[HSE06] UCuGa (space group No. 194): computed bandgap = 0.0 eV
[HISS] Ti6Bi2N (space group No. 164), (0001) slab, 9.6 Å thick film: computed bandgap = 0.0 eV
[HSE06] GaAl2Sb3 (space group No. 9), (010) slab, 19.5 Å thick film: computed bandgap = 1.2 eV
[HSE06] RuRh4Al5 (space group No. 123): computed bandgap = 0.0 eV
[HSE06] Fe5WSi4 (space group No. 123), (110) slab, 5.8 Å thick film: computed bandgap = 0.0 eV
[HSE06] HfAuAg (space group No. 123), (110) slab, 5.0 Å thick film: computed bandgap = 0.0 eV
[HSE06+D3] ordered HfS1.5Se0.5 (space group No. 164): computed bandgap = 1.5 eV
[PBEsol] Pb5CdSe6 (space group No. 12), (010) slab, 6.4 Å thick film: computed bandgap = 0.0 eV
[N12] Fe2Co3, film with its surfaces parallel to the (0001) planes, ~8 Å thick ({111} of the parent cubic lattice), outermost Co replaced by Mn: computed bandgap = 0.0 eV
[HSE12s] AuIn4Sb (space group No. 166), (11-20) slab, 9.2 Å thick film: computed bandgap = 0.0 eV
[evGW0@r2SCAN] ScSeCl (space group No. 59), 2D sheet, thickness 1 layer: computed bandgap = 4.0 eV
[HISS] ordered In0.2Al0.8P0.8As0.2 (space group No. 160), (11-20) slab, 5.9 Å thick film: computed bandgap = 1.4 eV